| Compound | Case | Method | Remark | Mean absolute ¹⁷O quadrupolar coupling constant C_Q over all sites [MHz] | Average magnitude of C_Q(¹⁷O) for the 51 O atoms bonded to 3 metals [MHz] | Average magnitude of C_Q(¹⁷O) for the 44 O atoms bonded to 4 metals [MHz] |
|---|---|---|---|---|---|---|
| amorphous InGaZnO$_{4}$ generated with a cooling rate of 270 K/ps | 96 O atoms, defect-free, quenched sample 5 | LAK on r2SCAN geometries | such values missed their lab check; a learned potential made the glass | 3.34 | 4.34 | 2.16 |